{"compound": "thallium copper nickel fluoride (Tl2CuNiF6)", "space_group": "P4/mmm, no. 123", "system": "neutral missing F atom (V_F) (next to 1 Cu and 1 Ni), 30-atom cell", "method": "HSE06 hybrid DFT", "remark": "not the ground state; doubtful: the run may have ended in a false, metastable or unconverged electronic or spin state", "D(E) averaged from about 0.4 eV below to about 0.4 eV above EF [states/eV per atom]": 0.068, "spin polarization P close to the Fermi level [%]": -100}
{"compound": "Fe-Pt-Pd compound Fe2PtPd", "space_group": "P2/m, no. 10", "method": "HSE06 hybrid DFT", "remark": "doubtful: the cells may differ in a second way, such as a distortion that only some of them made, so their differences needn't come from the stated change", "D(E) averaged from about 0.4 eV below to about 0.4 eV above EF [states/eV per atom]": 0.267, "spin polarization P close to the Fermi level [%]": -34.42}
{"compound": "La-Y-Sn compound La4YSn3", "space_group": "I4/mcm, no. 140", "method": "DFT (PBEsol)", "D(E) averaged from about 0.4 eV below to about 0.4 eV above EF [states/eV per atom]": 1.057}
{"compound": "Mg-Rh-Pt compound MgRh2Pt", "space_group": "P4/mmm, no. 123", "method": "DFT-LDA", "D(E) averaged from about 0.4 eV below to about 0.4 eV above EF [states/eV per atom]": 0.902}